First-principles data

Within r2SCAN meta-GGA, a Zn atom (bonded to 5 O at 1.95 to 2.19 Å) in low-density amorphous structure of InGaZnO₄ at 5.53 grams per cubic centimetre (sample 2, generated by quenching, no defect introduced) (remark: such values missed their lab check; a learned potential made the glass) is found to have a ⁶⁷Zn quadrupole coupling constant (C_Q) of -19.4 MHz and a quadrupolar asymmetry parameter ηQ of 0.07.